First-principles data

Within r²SCAN+rVV10, a surface O atom (bonded to Ga, Zn and In, and to Ru of the adsorbate; 2.0 Å below the adsorbate-free surface's top heavy atom) beside intact adsorbed RuO4 on bare a-InGaZnO4 surface (surface coverage 0.86 nm⁻²) (remark: one small patch, and a learned potential made the glass) is found to have a bond length O-Ga of 1.91 Å, a bond length O-Zn of 1.97 Å, a bond length O-In of 2.16 Å and a bond length O-Ru (to the adsorbate) of 2.42 Å.